DFT results

Compound  Case  Functional  Remark  Result
amorphous InGaZnO_x (In/Ga/Zn molar ratio 3/2/1)  O atom (neighbours In at 2.16 Å (which has 5 O), In at 2.17 Å (6 O), In at 2.28 Å (4 O), In at 2.59 Å (5 O); 3.4 Å from the defect) at an O vacancy (charge 0; the missing O was bonded to 2 In and 2 Ga; nearest metals In at 2.1 Å, In at 2.1 Å, Ga at 2.1 Å, Ga at 2.4 Å and In at 3.5 Å)  LAK with a full core hole on r2SCAN geometries  such values missed their lab check; a learned potential made the glass  shift of the onset of the O K-edge absorption (relative to the same atom without the defect) -0.71 eV; shift of the centroid of the O K-edge absorption (relative to the same atom without the defect) 0.05 eV
AlHCl surface species on a Ni2Al3(10-11) slab with aluminum termination  -  rev-vdW-DF2  -  net Bader charge on the adsorbate -0.63 e; work function change on adsorption (one adsorbate per 1.21 nm²) 0.82 eV; highest harmonic wavenumber of the adsorbate 1418 cm-1
free-standing (101)-oriented anatase TiO2 film (I41/amd, 4 cation layers thick)  2×1 cell, with 1 × (3 O replaced by 2 N) on each face per 39 Å² cell  r2SCAN+rVV10  not checked against measurements; these methods wrongly put other TiO2 phases below rutile  energy relative to the bulk rutile (P42/mnm) phase and free NH3 and H2O at 0 K 893.5 meV per cation; energy of the crystal that it was cut from relative to the bulk rutile (P42/mnm) phase -4.3 meV per cation
the reaction CH3CH2I* → CH3CHI* + H* on Ru(0001) precovered with 0.6 cymene per nm²  1.59 nm² cell, cymene: p-cymene  RPBE//rev-vdW-DF2  only an estimate, as no saddle converged; the clean surface's cell may differ in width; the clean surface's value is doubtful; further bonds break past the saddle; the top lies below the separated reactants or products  energy of the transition state less that on the clean surface, both relative to the gas 0.44 eV